Computed values

intermetallic Ag5CuAl4 (Pm), Au incorporated on the Ag sublattice (AuAg) (site 4 of 5), substitution level 1/20 / HSE06 / substitution energy E_sub: -0.5 eV
wolframite-type scandium tantalate, Hf incorporated on the Ta sublattice (HfTa), substitution level 1/4 / BEEF-vdW (remark: doubtful: it includes the strain energy of another functional's geometry) / substitution energy E_sub: 0.8 eV
silicon dioxide (SiO2) (C2/m), Ag incorporated on the Si sublattice (AgSi) (site 2 of 3), substitution level 1/12 / r²SCAN+D4 (remark: doubtful: it includes the strain energy of another functional's geometry) / substitution energy E_sub: 12.8 eV
černýite (CCdTS), Te incorporated on the Sn sublattice (TeSn), substitution level 1/4 / HSE06 (remark: doubtful: it includes the strain energy of another functional's geometry) / substitution energy E_sub: 2.9 eV
barium calcium zinc sulfide (BaCaZnS3) (Cmcm), Ga incorporated on the Zn sublattice (GaZn), substitution level 1/6 / r²SCAN+SOC / substitution energy E_sub: 1.4 eV
HgZn4SSe4 (R3m), As incorporated on the Se sublattice (AsSe) (site 1 of 4), substitution level 1/12 / HSE06 (remark: doubtful: it includes the strain energy of another functional's geometry) / substitution energy E_sub: 2.3 eV
yttrium nickel germanide (Y2NiGe3) (P6/mmm), Pt incorporated on the Ni sublattice (PtNi), substitution level 1/4 / HSE06 / substitution energy E_sub: -0.9 eV
Ag2AlTeSe4 (P1), Ge incorporated on the Al sublattice (GeAl), substitution level 1/4 / r²SCAN+SOC (remark: doubtful: it includes the strain energy of another functional's geometry) / substitution energy E_sub: 1.2 eV
Sr2Cu (I4/mcm), Mn substituting for Cu, 1 in 8 / PET-OMat-S (machine-learned potential) / substitution energy E_sub: 1.3 eV
silver gold selenide (Ag3AuSe2) (R32), Cd incorporated on the Ag sublattice (CdAg), substitution level 1/12 / PBEsol+D3 (remark: doubtful: it includes the strain energy of another functional's geometry) / substitution energy E_sub: -0.3 eV
GeSi12C3 (Cm), Al incorporated on the C sublattice (AlC) (site 1 of 3), substitution level 1/6 / PBEsol / substitution energy E_sub: 0.0 eV
ZrSiO4 (I41/amd), Se substituting for Si, 1 in 6 / PBEsol / substitution energy E_sub: 7.9 eV